First-principles data

low-density a-InGaZnO4 (ρ = 5.24 g/cm³), In atom (bonded to 5 O; 3.89 Å from the defect) at interstitial H (charge +1; as a hydroxyl; nearest metals Zn at 2.7 Å, Zn at 2.7 Å, Zn at 2.7 Å, Zn at 3.5 Å and In at 3.8 Å)
functional: DFT-r2SCAN
remark: such values missed their lab check, which had only other elements; a learned potential made the glass
C_Q (e²qQ/h) of ¹¹⁵In: 234 MHz
EFG tensor asymmetry: 0.79